Compound; System; Functional; Remark; Result
methylated amorphous SiO2 (a model of SiOCH), with 2.8 Si-CH3 and 1.4 OH per nm², carrying the product of O-H* + MoF6 → O-MoF5* + HF; reaction MoF5* + H2 → MoHF4* + HF, 1.45 nm² cell; r²SCAN+rVV10; "not checked against measurements; one patch of a glass that a learned potential made; the slab may have a lower form"; "reaction barrier from the adsorbed state 1.56 eV; apparent barrier (transition state vs. separated reactants) 1.48 eV; adsorbed-product state energy with respect to the isolated reactants 0.78 eV; energy of the separated products relative to the separated reactants 1.38 eV; by-product desorption energy 0.60 eV"
N on O's site in amorphous Ga-Zn oxide (Ga:Zn = 1:5); at an O site originally bonded to Ga at 1.80 Å, Zn at 1.89 Å, Zn at 1.98 Å; r²SCAN; "a learned potential made the glass; not checked against measurements, and a related check on crystals missed; a single hole may be bound too weakly; one site in one model"; defect correlation energy U_eff 1.38 eV
amorphous In-Ga-Zn oxide (In:Ga:Zn = 2:1:1); "O atom (bonded to 2 In and 1 Ga; 2.98 Å from the defect) at an O vacancy holding one H (charge -1; as H on metal; the missing O was bonded to 3 In and 1 Zn; nearest metals Zn at 1.8 Å, In at 2.2 Å, In at 2.7 Å, In at 2.8 Å and In at 3.4 Å)"; r²SCAN; "not checked against measurements; a learned potential made the glass; it may ionize in a larger cell; metals trap two of the electrons, and in HSE06 such forms are almost never as stable as charge +1; without the cell's charged background, about 0.2 eV higher per unit of positive charge; with the core hole its sign may differ"; "initial-state O 1s core-level shift (CLS) from the mean O binding energy in the defect-free film 0.08 eV; initial-state contribution to the O 1s binding energy shift, referenced to the same atom with no defect present 0.27 eV"
slab model of the monoclinic Hf0.5Zr0.5O2 (-101) surface (P21/c, free-standing, 8 cation layers); Hf/Zr alternating plane by plane, after adsorption of 3 NH3 per side per 35 Å² cell; r²SCAN+rVV10; not checked against measurements; "average bond length in cation layer 1 from the surface (averaged over both surfaces) 2.139 angstrom; average bond length in cation layer 2 from the surface (averaged over both surfaces) 2.137 angstrom; average bond length in cation layer 3 from the surface (averaged over both surfaces) 2.135 angstrom; average bond length in cation layer 4 from the surface (averaged over both surfaces) 2.134 angstrom"
clean W(110) surface; "O atom (in C6H5CoO; bonded to C, and to 2 W of the surface) of reacted CoCp(CO)2 (split into C6H5CoO (on W) and CO (on W)), adsorption density 0.88 nm⁻²"; PBEsol ΔSCF on r²SCAN+rVV10 geometries; "its lab check passed, but had no case like this; other products may be lower"; binding energy E_b of the oxygen 1s level with respect to the Fermi energy after calibration to one experimental line 531.44 eV
clean Ru(0001) surface; "reaction [C6H17N2Si]* + Ru(PhEt)(Et-chd) → [C6H17N2Si]Ru(PhEt)* + Et-chd (Ru(PhEt)(Et-chd) = (1-ethyl-1,4-cyclohexadiene)(ethylbenzene)ruthenium) at a full inhibitor layer of bis(dimethylamino)dimethylsilane (bound by SiMe2(NMe2)2 → SiC6H17N2* + ½ H2; 1.9 per nm²), 1.57 nm² periodic slab model"; rev-vdW-DF2//r²SCAN+rVV10; not checked against measurements; adsorbed-product state energy with respect to the isolated reactants 1.20 eV
perovskite SrTiO3 with 1 Mg and 2 Ta both substituting for Ti per 8 formula units; lowest-energy configuration found, zero stress, space group P1, pseudocubic axes a ≤ b ≤ c, single-domain response at 0 K and constant strain; PBEsol; "the same calculation in r2SCAN+rVV10 missed its lab check; seems to include a switch that may be irreversible; the cell is polar, so this may be a frozen ferroelectric's response; its symmetry isn't settled; omits the quantum motion that keeps real SrTiO3 non-polar"; "secant permittivity along a between ±1 MV/cm 167; induced polarization along the a axis at 1 MV/cm for the stiffer field polarity 9.98 μC cm⁻²; a-axis stored energy density U at 1 MV/cm for the stiffer polarity 4.03 J/cm³; induced polarization along the a axis at 1 MV/cm for the softer field polarity 19.47 μC cm⁻²; energy-storage density W at E = 1 MV/cm (E ∥ a, softer sense) 3.94 J/cm³"
CH3CH2O(a) → CH3CHO(a) + H(a) on the Rh(111) facet; -; harmonic transition-state theory on rev-vdW-DF2; this method missed its lab check on barriers; "log10 k_f(200 °C) in s⁻¹ 8.0; log10 k_f(300 °C) in s⁻¹ 8.8; log10 k_f(400 °C) in s⁻¹ 9.4; log10 k_b (s⁻¹ per site, unit coverages) at 300 °C 6.7"
InGaZnO4 (amorphous); "O atom (bonded to 2 In, 1 Ga and 1 Zn; 3.14 Å from the defect) at an O vacancy (charge 0; the missing O was bonded to 2 In, 1 Ga and 1 Zn; nearest metals In at 2.0 Å, In at 2.1 Å, Ga at 2.4 Å, Zn at 2.4 Å and In at 3.2 Å)"; r²SCAN; "such values missed their lab check; a learned potential made the glass"; "¹⁷O quadrupole coupling constant (C_Q) 2.72 MHz; asymmetry η_Q of the quadrupole coupling tensor 0.50"
hexafluorobutadiene adsorbed on bare NiSi(010), in the setting Pnma, whose b is the shortest axis; coverage 0.89 per nm², intact; vdW-DF2; "not checked against measurements; the thin slab distorts; the surface is metastable, as it has a lower form; at best metastable, as a reacted form is lower in r2SCAN+rVV10"; binding energy to the surface (negative if bound) -1.73 eV
isolated neutral Al–K diatomic system; lowest state found, head-on (180° c.m. scattering), c.m. energies; scalar-relativistic r²SCAN; not checked against measurements; "classical turning point at 1000 eV 0.4236 angstrom; classical turning point at 3000 eV 0.2593 angstrom"
Si; defect pair of a substitutional Se dopant and a substitutional Sb dopant, net magnetization 0 μB (q = +1), 1 μB (q = 0); DD-r²SCAN; "it has rearranged away from the named sites; from an extrapolated curve; such barriers missed their lab check, and real ones can be far lower"; height of the crossing point above the initial-state minimum in the configuration coordinate diagram, electron capture at q = +1 0.13 eV